r2SCAN+rVV10 gives a free-standing (111) film of 10 cation layers cut from polar orthorhombic (Pca21) ZrO2 (polar axis c, with 1 × (F⁻ added on the positive face and O replaced by F on the negative face) per 46 Å² cell) (remark: not checked against measurements; the k-mesh can miss a band edge) an electron affinity (EA) based on the bulk conduction band edge, on the face with positive polarisation charge of 3.09 eV and an electron affinity E_vac − E_C (bulk E_C, surface with negative bound polarization charge) of 2.67 eV.

one-shot HSE06 on r2SCAN+rVV10 orbitals and geometries predicts that an M-phase (P21/c) HfO₂ (1̄11) film with 5 layers of metal ions and vacuum on both sides (double-sided H₂O adsorption, 2 per side per 44 Å² cell) (remark: not checked against measurements; sensitive to the arrangement of H; the k-mesh can miss a band edge) has a mean electron affinity χ of the two faces, referenced to the bulk conduction band minimum of 1.52 eV.